Calculated properties

According to HSE06-D3//r2SCAN+rVV10, pyridine adsorbed on fluorinated bixbyite In2O3(111), with 10.1 F per nm² (coverage 0.56 per nm², intact) (remark: not checked against measurements; one of several forms of this termination) has an adsorption energy E_ads (negative = exothermic) of -1.70 eV.

At the r2SCAN+rVV10//rev-vdW-DF2 level, Al(CH₃CH(CH₂)CH₃)F₂ adsorbed at the Al termination of D0₂₃ ZrAl₃(110) (remark: the same calculation in rev-vdW-DF2 missed its lab check) shows an E_ads (negative if bound) of -2.41 eV and a formation energy relative to Al(s), CH₄(g), HF(g) and H₂(g) of -2.25 eV.

At the rev-vdW-DF2 level, CHF₃ on clean Pt(111) (coverage 0.94 per nm², intact) (remark: the same calculation in r2SCAN+rVV10 missed its lab check) shows an adsorption energy E_ads (negative = exothermic) of -0.19 eV.

At the RPBE-D3//r2SCAN+rVV10 level, SiMe2Cl2 adsorbed on bare monoclinic ZrO2(-111) (coverage 0.75 per nm², intact) (remark: not checked against measurements; at best metastable, as a reacted form is lower in r2SCAN+rVV10) shows an adsorption energy E_ads (negative = exothermic) of -0.63 eV.

At the optB88-vdW//rev-vdW-DF2 level, SiH2Cl2 adsorbed on Si-terminated Mo3Si(110) precovered with 7.4 Br per nm² (1.35 nm² cell) (remark: the same calculation in rev-vdW-DF2 missed its lab check on clean surfaces) shows an E_ads (negative if bound) of -0.41 eV.

According to r2SCAN+rVV10//rev-vdW-DF2, surface-bound Ni(CH₂CHCH₂)₂ on aluminum-terminated Ni₂Al₃(10-11) (remark: the same calculation in rev-vdW-DF2 missed its lab check; some starts fell apart, so it may be short-lived) has an E_ads (negative if bound) of -3.45 eV and an E_form (ref. Ni(s), CH₄(g), H₂(g)) of 4.62 eV.

At the RPBE-D3//r2SCAN+rVV10 level, β-Si₃N₄(0001) with 6.0 Si-H and 6.0 NH per nm² and adsorbed SiH₂Cl₂ (coverage 0.67 per nm², intact) (remark: not checked against measurements) shows an adsorption energy E_ads (negative = exothermic) of -0.42 eV.

According to ωB97M-V//r2SCAN+rVV10, adsorbed TaCl₅ on clean GaAs(110) (coverage 0.74 per nm², intact) (remark: the same calculation in r2SCAN+rVV10 missed its lab check) has an adsorption energy E_ads (negative = exothermic) of -1.64 eV.

According to RPBE//rev-vdW-DF2, Al(CH3)3 adsorbed on Mo(110) precovered with 2.3 acac per nm² (1.75 nm² cell, acac: acetylacetonate) (remark: the same calculation in rev-vdW-DF2 missed its lab check on clean surfaces; the layer has a lower arrangement that the search missed) has an E_ads (negative if bound) of 0.76 eV.

At the rev-vdW-DF2 level, W(CO)6 adsorbed on bare Al(111) (coverage 0.91 per nm², intact) (remark: the same calculation in r2SCAN+rVV10 missed its lab check; at best metastable, as a reacted form is lower in r2SCAN+rVV10) shows an adsorption energy E_ads (negative = exothermic) of -0.34 eV.

According to r2SCAN+rVV10, SiH(NMe2)3 adsorbed on bare TiN(111), ending in Ti (coverage 1.08 per nm², intact) (remark: this method missed its lab check; the slab's magnetism is unchecked; the slab's magnetism is probably much exaggerated; at best metastable, as a reacted form is lower in r2SCAN+rVV10) has an adsorption energy E_ads (negative = exothermic) of -1.99 eV.

According to rev-vdW-DF2, MeCp-precovered Rh(111) (1.9 ligands/nm²) with adsorbed O₂ (1.57 nm² cell) (remark: this method missed its lab check on clean surfaces) has an E_ads (negative if bound) of -1.90 eV.

According to RPBE//rev-vdW-DF2, atomic Cl on mixed-terminated (Al/Ir) IrAl(110) pre-dosed with 7.8 Cl per nm² (1.02 nm² cell) (remark: the same calculation in rev-vdW-DF2 missed its lab check on clean surfaces; the layer rearranges into a higher form than its reference, and a lower one may exist) has an E_ads (negative if bound) of -1.36 eV and an adsorption energy relative to that on the clean surface (positive = destabilized) of 1.42 eV.

According to HSE06-D3//r2SCAN+rVV10, SiH3(NMe2) adsorbed on AlN(0001), with three F for every four top Al atoms (coverage 1.00 per nm², intact) (remark: not checked against measurements; the slab has an unscreened polarization field; a bond of the surface opens) has an adsorption energy E_ads (negative = exothermic) of -2.29 eV.

At the RPBE//rev-vdW-DF2 level, Si/Ti-terminated Ti₅Si₃(0001) with adsorbed CH₄ (remark: the same calculation in rev-vdW-DF2 missed its lab check; the program warned about an electronic state) shows an E_ads (negative if bound) of 0.12 eV.

According to ωB97M-V//r2SCAN+rVV10, EtCOOH adsorbed on bare monoclinic HfO2(-111) (coverage 0.76 per nm², intact) (remark: at best metastable, as a reacted form is lower in r2SCAN+rVV10; a bond of the surface opens) has an adsorption energy E_ads (negative = exothermic) of -2.04 eV.

At the RPBE//rev-vdW-DF2 level, SiH₃CH₃ on CoSi₂(111) with Si termination and an Cl precoverage of 9.9 per nm² (1.12 nm² cell) (remark: the same calculation in rev-vdW-DF2 missed its lab check on clean surfaces; the surface itself rearranges; the layer has a lower arrangement that the search missed; may include a further rebuilding of the surface) shows an E_ads (negative if bound) of 0.11 eV and an adsorption energy relative to that on the clean surface (positive = destabilized) of -0.02 eV.

At the RPBE-D3//r2SCAN+rVV10 level, WCl₆ on 1 ML H-capped Si(111) (one H atop each top Si) (coverage 0.87 per nm², intact) (remark: not checked against measurements; the gap nearly closes, so it's sensitive to the cell and method) shows an adsorption energy E_ads (negative = exothermic) of -0.52 eV.

According to r2SCAN+rVV10//rev-vdW-DF2, ScI3 adsorbed on Al/Sc-terminated Al3Sc(111) precovered with 10.3 Sc per nm² (1.16 nm² cell) (remark: the same calculation in rev-vdW-DF2 missed its lab check on clean surfaces; an adsorbed state may be short-lived; it may split as it lands) has an E_ads (negative if bound) of -4.36 eV and an adsorption energy relative to that on the clean surface (positive = destabilized) of -0.64 eV.

At the rev-vdW-DF2 level, IrF₆ adsorbed on the Ir(111) surface precovered with 21.3 × 10^14 B atoms/cm² (1.03 nm² cell) (remark: this method missed its lab check on clean surfaces; the surface itself rearranges; an adsorbed state may be short-lived; the search may have missed a lower arrangement of the layer) shows an E_ads (negative if bound) of -4.87 eV and an adsorption energy relative to that on the clean surface (positive = destabilized) of -2.54 eV.

According to optB88-vdW//rev-vdW-DF2, Ni(dmap)2 adsorbed on Ni/Si-terminated NiSi(111) precovered with 7.8 Ni per nm² (1.54 nm² cell, dmap: 1-dimethylamino-2-propoxide) (remark: the same calculation in rev-vdW-DF2 missed its lab check on clean surfaces) has an E_ads (negative if bound) of -3.47 eV.

At the r2SCAN+rVV10//rev-vdW-DF2 level, Ru(dmbd)(CO)3 adsorbed on Al-terminated RuAl(100) precovered with 22.3 Ru per nm² (1.61 nm² cell, dmbd: 2,3-dimethylbutadiene) (remark: the same calculation in rev-vdW-DF2 missed its lab check on clean surfaces; may include the slab's own magnetism; an adsorbed state may be short-lived; it may split as it lands; the search may have missed a lower arrangement of the layer) shows an E_ads (negative if bound) of -5.49 eV.

At the RPBE//rev-vdW-DF2 level, H₂O adsorbed on the Ru(0001) surface precovered with 2.9 × 10^14 CH₂CHCH₂/cm² (1.02 nm² cell) (remark: the same calculation in rev-vdW-DF2 missed its lab check on clean surfaces) shows an E_ads (negative if bound) of 0.15 eV.

At the r2SCAN+rVV10 level, Mo(C₆H₆)₂ on clean W(110) (coverage 0.88 per nm², intact) (remark: this method missed its lab check; partly dissociated, with a bond stretched by over 18%) shows an adsorption energy E_ads (negative = exothermic) of -4.54 eV.

At the RPBE//rev-vdW-DF2 level, SiH3Cl adsorbed on Ni-terminated δ-Ni2Si(100) (axes b < a < c) precovered with 2.9 CH2CHCH2 per nm² (1.05 nm² cell) (remark: the same calculation in rev-vdW-DF2 missed its lab check on clean surfaces; the layer rearranges into a higher form than its reference, and a lower one may exist) shows an E_ads (negative if bound) of -0.13 eV.

At the r2SCAN+rVV10//rev-vdW-DF2 level, Al(N(CH₃)₂)3/NiAl(100) (Al-terminated) (remark: the same calculation in rev-vdW-DF2 missed its lab check) shows an E_ads (negative if bound) of -3.63 eV and a formation energy relative to Al(s), CH₄(g), NH₃(g) and H₂(g) of 2.09 eV.

According to RPBE//rev-vdW-DF2, Ti(CH3)Cl3 adsorbed on Al-terminated γ-TiAl(110) precovered with 6.6 C2H5 per nm² (1.37 nm² cell) (remark: the same calculation in rev-vdW-DF2 missed its lab check on clean surfaces; the surface itself rearranges; an adsorbed state may be short-lived; may include a further rebuilding of the surface) has an E_ads (negative if bound) of 0.27 eV.

At the r2SCAN+rVV10//rev-vdW-DF2 level, SiH₄ on NiSi₂(111) with Si termination and an Ni precoverage of 15.6 per nm² (1.15 nm² cell) (remark: the same calculation in rev-vdW-DF2 missed its lab check on clean surfaces) shows an E_ads (negative if bound) of -2.01 eV.

According to vdW-DF2, InMe3 adsorbed on bare Au(111) (coverage 0.86 per nm², intact) (remark: the same calculation in r2SCAN+rVV10 missed its lab check; the real surface's reconstruction is left out; at best metastable, as a reacted form is lower in r2SCAN+rVV10) has an adsorption energy E_ads (negative = exothermic) of -0.59 eV.

According to r2SCAN+rVV10, GeH₄ adsorbed on monolayer WS₂ (freestanding) (coverage 0.72 per nm², intact) (remark: not checked against measurements) has an adsorption energy E_ads (negative = exothermic) of -0.18 eV.

At the rev-vdW-DF2 level, AlCl(ads) on (Al,Rh)-terminated RhAl(110) with Al(CH₃)(ads) already present at 5.9 nm⁻² (1.01 nm² cell) (remark: this method missed its lab check on clean surfaces) shows an E_ads (negative if bound) of -2.25 eV and an adsorption energy relative to that on the clean surface (positive = destabilized) of 0.79 eV.

At the rev-vdW-DF2 level, adsorbed AlClI₂ on θ-CuAl₂(101) with mixed Al/Cu termination (remark: this method missed its lab check; some starts fell apart, so it may be short-lived) shows an E_ads (negative if bound) of -1.87 eV and a formation energy relative to Al(s), HCl(g), HI(g) and H₂(g) of -4.67 eV.